{"compound": "Rb2InBiI6", "space_group": "Fm-3m, no. 225", "method": "LAK", "median optical transition energy E_med [eV]": 2.499}